Simulation summary

KScTe2 (I41/amd) by r2SCAN -> average volume per atom 32.4 Å³/atom